Be$_4$CdTe$_5$(100) surface (I-4m2), t$_{film}$ = 6.1 Å
functional: PBEsol
computed minimum direct energy gap: 1.508 eV

Cs2PbBrI3 (Immm), (001) surface, 9.5 Å film
functional: HSE06
computed minimum direct energy gap: 2.451 eV

AgTlO$_2$(11-20) surface (R-3m), t$_{film}$ = 3.4 Å
functional: LDA
computed minimum direct energy gap: 0.716 eV

K$_3$Sb$_2$(110) surface (C2/c), t$_{film}$ = 6.4 Å
functional: r²SCAN
computed minimum direct energy gap: 0.325 eV

SnO2 (Pnma)
functional: HISS
computed minimum direct energy gap: 4.319 eV
expt.: SnO2 (P42/mnm): band gap = 3.6 eV (n-type)

CsHSe (R3m), (11-20) surface, 14.0 Å film
functional: HLE17
computed minimum direct energy gap: 3.692 eV

HgZn$_4$S$_3$Te$_2$(11-20) surface (R3m), t$_{film}$ = 6.1 Å
functional: HSE12
computed minimum direct energy gap: 2.852 eV

Ca4AgCuN2 (Amm2), (010) surface, 3.5 Å film
functional: r²SCAN
computed minimum direct energy gap: 0.540 eV